[r²SCAN] LaAl₂CmO₆ [Imm2]: valence-band effective DOS at room temperature = 2.2e+19 cm^-3, splitting between the top valence band and the next same-spin band = 0.12 eV, ΔE to VB top of opposite spin = 0.70 eV
[r²SCAN] LaCo2Cu [R3m]: resistivity–mean free path product along the worst axis = 30.3 ×10⁻¹⁶ Ω m²
[r²SCAN] MnFe6P4 [P-6m2]: mean Bader effective charge QB of Mn = 0.95 e, mean Bader effective charge QB of Fe = 0.38 e, mean Bader effective charge QB of P = -0.81 e
[r²SCAN] HfRhPt intermetallic [P6₃/mmc]: interband ε2 at 3 eV = 20, interband ε2 at 5 eV = 13